Simulation summary

GGA-PBE run on Ni2SiSe in P-6m2 finished: bulk modulus = 133 GPa
r²SCAN run on NiCs₂Br₆ in Fm3̄m, No. 225 finished: density = 4.39 g/cm³, energy above competing phases = 49 meV/atom, cohesive energy = 2.71 eV/atom
r²SCAN run on Ni₂KGe₂ in I4/mmm, No. 139 finished: bulk modulus = 30 GPa
r²SCAN+U run on Fe₉Ni₃O₁₆ in P2, No. 3 finished: formation energy = -1.60 eV per atom
HSE06 run on BiMg₂O₆As in Cmcm, No. 63 finished: calculated least direct gap = 4.85 eV
r²SCAN run on RhK₂Cs₂O₄ in C2/m, No. 12 finished: density = 4.37 g/cm³, energy above competing phases = 5 meV/atom, cohesive energy = 3.51 eV/atom
r²SCAN run on TcZrP in Pnma, No. 62 finished: formation energy = -1.09 eV per atom
r²SCAN+rVV10 run on WCrI₆ in R3, No. 146 finished: volume = 34.8 Å³ per atom
GGA-PBE run on AlRuMn in Cmmm, No. 65 finished: volume = 13.4 Å³ per atom
GGA-PBE run on NiSi₃P₄ in I4̄2m, No. 121 finished: bulk modulus = 103 GPa
HSEsol run on CsSnBrCl2 in P4/mmm finished: magnetic moment = 0.00 μB per atom
r²SCAN+U run on K2CaMnCl6 in R-3 (remark: the magnetic order is undecided) finished: largest atomic moment = 4.55 μB, magnetisation = 0.20 T, lead of parallel spins over the best other order = 0.0 meV per magnetic atom
LDA run on Ir₃Zr₅Hf in Fmmm, No. 69, compare: mixture finished: volume in LDA = 19.15 Å³ per atom, formation energy in LDA = -0.669 eV per atom
r²SCAN run on PdNiBaAs₂ in I4/mmm, No. 139 finished: magnetic moment = 0.00 μB per atom
r²SCAN run on Mn₂BaSbO₆ in P1, No. 1 finished: calculated band gap = 0.54 eV
r²SCAN run on MoNbSr₂O₆ in P4/mmm, No. 123 finished: density = 5.88 g/cm³, cohesive energy = 6.17 eV/atom, states at Fermi level = 0.116 per eV per atom
r²SCAN run on TaFeSi in Pnma finished: largest atomic moment = 2.17 μB, magnetisation = 0.00 T, size of the spin polarisation at Fermi level = 0.0 %, lead of parallel spins over the best other order = -80 meV per magnetic atom
r²SCAN run on Ni₂PrBaO₆ in R3̄, No. 148 finished: formation energy = -2.15 eV per atom
GGA-PBE run on Y3Co6Sn5 in Immm finished: magnetic moment = 0.00 μB per atom
r²SCAN run on PaGaCl₆ in R3, No. 146 finished: volume = 34.2 Å³ per atom
r²SCAN+U run on SrV₂P₄O₈ in C2/m, No. 12 finished: formation energy = -2.09 eV per atom
r²SCAN run on WNiN₂ in P6₃/mmc, No. 194, spin polarization neglected finished: formation energy = -0.22 eV per atom
GGA-PBE run on Rb4PtCrSe4 in P21 finished: formation energy = -0.83 eV per atom
r²SCAN run on Li2OsZn3 in P-3m1 finished: shear modulus = 36 GPa, Young's modulus = 95 GPa
G₀W₀@r²SCAN run on Al₂SiCN₂ in Cmc2₁, No. 36 finished: least direct gap by G0W0 from r2SCAN = 5.45 eV, excess of the least direct gap over the band gap by G0W0 from r2SCAN = 0.43 eV
r²SCAN run on ReHfKO₆ in P4/nmm, No. 129 finished: volume = 13.7 Å³ per atom
PBE with spin-orbit coupling in second variation run on CrWF6 in C2/m finished: anisotropy constant K in PBE = 7.19 MJ/m³, anisotropy energy per magnetic atom in PBE = 2.503 meV, orbital moment of the most magnetic atom in PBE = -0.013 μB
the RPA on formation and cohesion (on PBEsol's orbitals) run on cubic BAs finished: cohesive energy by the RPA = 4.32 eV per atom
r²SCAN run on AgSH in P2₁2₁2₁, No. 19 finished: volume = 18.4 Å³ per atom
r²SCAN run on V2Be3Ge in P63/mmc, no spin finished: calculated band gap = 0.00 eV
r²SCAN run on FrAsS₂ in Cc, No. 9 finished: density = 4.09 g/cm³, energy above competing phases = 7 meV/atom
r²SCAN run on ScNa₃Cl₆ in P2₁/c, No. 14 finished: bulk modulus = 25 GPa